{"compound": "TaBiO3S", "space_group": "Cmcm, no. 63", "method": "DFT-r2SCAN", "magnetic moment per atom [μ_B/atom]": 0.0}
{"compound": "NiKCs2F6", "space_group": "Fm-3m, no. 225", "method": "DFT-r2SCAN", "remark": "the magnetic order is undecided", "magnetic moment per atom [μ_B/atom]": 0.1}